Computed values

Q: What does HSE06-D3(BJ)//r2SCAN+rVV10 give for the etch step (*O)TiF3 + HF(g) + H2O(g) → *OH + H2O(g) + TiF4(g) (HF breaking the last Ti-O back bond, with H2O as the proton's relay; once the site has reacted with 2 HF; Ti in place of the reacting Si atom; the site also has a dative bond to *OH) on α-cristobalite SiO2 cut along the (101) plane and hydroxylated to 4.9 Q³ Si–OH groups per nm² (1.63 nm² cell)?
A: The calculated band gap of the thin slab before the reaction step, including surface states is 5.86 eV, the highest occupied level of the slab relative to the vacuum level before reaction is -9.14 eV, the E_LUMO (slab, before reaction, vs. vacuum) is -3.28 eV, the calculated post-step slab gap (thin slab, incl. surface states, free of gaseous products) is 7.46 eV, the top of the slab's occupied states relative to vacuum at the end of the step, with any evolved gas removed is -8.91 eV and the lowest unoccupied energy level of the slab relative to vacuum after the reaction step and removal of any gaseous product is -1.45 eV.

Q: What does HSE06-D3(BJ)//r2SCAN+rVV10 give for the reaction Si-H* + SiHCl3 → Si-Cl* + SiH2Cl2 (ligand's swap with surface hydrogen) on Si(100)-(2×1), with one H on each dimer atom (1.18 nm² cell) (remark: its k-points omit Γ, so the gap may be too wide)?
A: The calculated thin-slab band gap including surface states before the reaction is 2.12 eV, the highest occupied level of the slab relative to the vacuum level before the reaction is -5.50 eV, the pre-reaction slab LUMO (vs. vacuum) is -3.38 eV, the calculated band gap of the thin slab at the transition state (surface states included) is 1.99 eV, the calculated E_LUMO − E_HOMO of the thin slab after the step (surface states counted, any volatile product removed) is 2.10 eV and the top of the slab's occupied states referenced to vacuum after the step once any gaseous product has left is -5.72 eV.

Task: estimate the HSE06-D3(BJ)//r2SCAN+rVV10 result for the etch step (*N)2(*NH)SiF + HF(g) + HF(g) → (*N)2SiF2···*NH2 + HF(g) (HF adding across the Si-N back bond (to *NH), with a second HF as the proton's relay) on β-Si3N4(0001) with 6.0 OH and 6.0 NH per nm² (1.50 nm² cell) (remark: one edge is a state of the slab's back; the surface is metastable, as it has a lower form).
Answer: calculated band gap of the thin slab before the reaction step, including surface states 4.99 eV, highest occupied level of the slab relative to the vacuum level before reaction -7.22 eV, E_LUMO (slab, before reaction, vs. vacuum) -2.22 eV, calculated post-step slab gap (thin slab, incl. surface states, free of gaseous products) 5.01 eV, top of the slab's occupied states relative to vacuum at the end of the step, with any evolved gas removed -6.82 eV and lowest unoccupied energy level of the slab relative to vacuum after the reaction step and removal of any gaseous product -1.80 eV